First-principles data

1. Al₂BaP₂ (P2₁/c, no. 14), temp. 300 K: DFT (r2SCAN) frequency ω at which the normalized cumulative κL of 100 nm grains reaches 50% 47 cm-1, frequency ω at which the normalized cumulative κL of 100 nm grains reaches 90% 188 cm-1
2. RbVS₂O₈ (R-3, no. 148), temp. 600 K: r2SCAN+U frequency ω at which the normalized cumulative κL of 100 nm grains reaches 50% 81 cm-1, frequency ω at which the normalized cumulative κL of 100 nm grains reaches 90% 457 cm-1
3. Ba₂P₂Se₆ (P2₁/c, no. 14), temp. 300 K: r2SCAN+rVV10 frequency ω at which the normalized cumulative κL of 100 nm grains reaches 50% 28 cm-1, frequency ω at which the normalized cumulative κL of 100 nm grains reaches 90% 77 cm-1
4. Sr₃BaGe₂ (Pmc2₁, no. 26), temp. 300 K: DFT (r2SCAN) frequency ω at which the normalized cumulative κL of 100 nm grains reaches 50% 39 cm-1, frequency ω at which the normalized cumulative κL of 100 nm grains reaches 90% 112 cm-1
5. NbInSr₂O₆ (P2₁/c, no. 14), temp. 300 K: DFT (r2SCAN) frequency ω at which the normalized cumulative κL of 100 nm grains reaches 50% 76 cm-1, frequency ω at which the normalized cumulative κL of 100 nm grains reaches 90% 260 cm-1
6. SnCuTb₃S₇ (P6₃, no. 173), temp. 300 K: DFT (r2SCAN) frequency ω at which the normalized cumulative κL of 100 nm grains reaches 50% 38 cm-1, frequency ω at which the normalized cumulative κL of 100 nm grains reaches 90% 102 cm-1
7. SnMg₂O₄ (Pbam, no. 55), temp. 600 K: DFT (r2SCAN) frequency ω at which the normalized cumulative κL of 100 nm grains reaches 50% 124 cm-1, frequency ω at which the normalized cumulative κL of 100 nm grains reaches 90% 382 cm-1
8. CoSr₂Si₂O₇ (P-42₁m, no. 113), temp. 600 K: r2SCAN+U frequency ω at which the normalized cumulative κL of 100 nm grains reaches 50% 54 cm-1, frequency ω at which the normalized cumulative κL of 100 nm grains reaches 90% 263 cm-1
9. CaSrSb (I4/mmm, no. 139), temp. 600 K: r2SCAN+rVV10 frequency ω at which the normalized cumulative κL of 100 nm grains reaches 50% 68 cm-1, frequency ω at which the normalized cumulative κL of 100 nm grains reaches 90% 172 cm-1
10. Zr₃N₄ (Fd-3m, no. 227), temp. 300 K: DFT (r2SCAN) frequency ω at which the normalized cumulative κL of 100 nm grains reaches 50% 103 cm-1, frequency ω at which the normalized cumulative κL of 100 nm grains reaches 90% 280 cm-1
11. PbAs₂O₆ (P-31m, no. 162), temp. 300 K: DFT (r2SCAN) frequency ω at which the normalized cumulative κL of 100 nm grains reaches 50% 170 cm-1, frequency ω at which the normalized cumulative κL of 100 nm grains reaches 90% 373 cm-1
12. SrNi₃C₄O₁₂ (R32, no. 155), temp. 600 K: r2SCAN+U frequency ω at which the normalized cumulative κL of 100 nm grains reaches 50% 92 cm-1, frequency ω at which the normalized cumulative κL of 100 nm grains reaches 90% 225 cm-1
13. CaAsP (Pm, no. 6), temp. 300 K: DFT (r2SCAN) frequency ω at which the normalized cumulative κL of 100 nm grains reaches 50% 80 cm-1, frequency ω at which the normalized cumulative κL of 100 nm grains reaches 90% 167 cm-1
14. AlCa₂SbO₆ (P2₁/c, no. 14), temp. 600 K: DFT (r2SCAN) frequency ω at which the normalized cumulative κL of 100 nm grains reaches 50% 99 cm-1, frequency ω at which the normalized cumulative κL of 100 nm grains reaches 90% 448 cm-1
15. TlNaCs₂F₆ (Fm-3m, no. 225), temp. 300 K: DFT (r2SCAN) frequency ω at which the normalized cumulative κL of 100 nm grains reaches 50% 39 cm-1, frequency ω at which the normalized cumulative κL of 100 nm grains reaches 90% 159 cm-1
16. MnDyO₃ (Pnma, no. 62), temp. 600 K: r2SCAN+U frequency ω at which the normalized cumulative κL of 100 nm grains reaches 50% 77 cm-1, frequency ω at which the normalized cumulative κL of 100 nm grains reaches 90% 442 cm-1